osbornite (TiN)
functional: r2SCAN meta-GGA
density of electronic states g(E) within roughly 0.4 eV on either side of the Fermi level: 0.408 states/eV per atom

ordered Mo₀.₅W₀.₅N (P3m1), In_W (site 1 of 2), 1 in 8
functional: RPBE
density of electronic states g(E) within roughly 0.4 eV on either side of the Fermi level: 0.358 states/eV per atom

IrO₂ (P4₂/mnm), neutral V_Ir, 24-atom cell
functional: RPBE
density of electronic states g(E) within roughly 0.4 eV on either side of the Fermi level: 0.543 states/eV per atom

ordered Al₀.₇₅In₀.₂₅ (R3̄m), neutral In_Al, under -1.5% of biaxial strain in the (111) plane, 36-atom cell
functional: r2SCAN meta-GGA
density of electronic states g(E) within roughly 0.4 eV on either side of the Fermi level: 0.414 states/eV per atom

Ti₃CN₂ (P2₁/m)
functional: DFT-LDA
density of electronic states g(E) within roughly 0.4 eV on either side of the Fermi level: 0.347 states/eV per atom

A15 Ti₃Au
functional: r2SCAN meta-GGA
density of electronic states g(E) within roughly 0.4 eV on either side of the Fermi level: 0.994 states/eV per atom

Ba3C (P-31m), neutral H interstitial, 24-atom cell
functional: DFT (PBE)
density of electronic states g(E) within roughly 0.4 eV on either side of the Fermi level: 0.871 states/eV per atom

ZrMoN₂ (P3m1), neutral V_N, under -0.5% of biaxial strain in the (0001) plane (on the ordered crystal's own axes), 36-atom cell
functional: DFT-LDA
density of electronic states g(E) within roughly 0.4 eV on either side of the Fermi level: 0.429 states/eV per atom

YScB4 (Pmmm)
functional: r2SCAN meta-GGA
density of electronic states g(E) within roughly 0.4 eV on either side of the Fermi level: 0.284 states/eV per atom
energy of mixing ΔE_mix (reference states: YB₂ and ScB₂, both in space group P6/mmm): 28.62 meV per atom

Cu₃Se₂ (Cm), Te_Se, 1 in 12
functional: WC
remark: doubtful
density of electronic states g(E) within roughly 0.4 eV on either side of the Fermi level: 0.567 states/eV per atom

Ti₂AlC MAX phase (P6₃/mmc), Ga_Al, 1 in 8
functional: DFT (PBEsol)
density of electronic states g(E) within roughly 0.4 eV on either side of the Fermi level: 0.406 states/eV per atom

Zr₂CS MAX phase (P6₃/mmc)
functional: DFT (PBE)
density of electronic states g(E) within roughly 0.4 eV on either side of the Fermi level: 0.215 states/eV per atom